Computed values

Formula; Case; Functional; Remark; Interlayer relaxation between cation layers 7 and 8 relative to the bulk (numbered from the positive polar surface) [%]
a free-standing (011) film of 8 cation layers cut from polar orthorhombic (Pca21) HfO2; polar axis c, with 4 H2O taken up on each face and 1 × (H⁺ taken off on the positive face and H⁺ added on the negative face) per 37 Å² cell; r²SCAN+rVV10; not checked against measurements; -4.1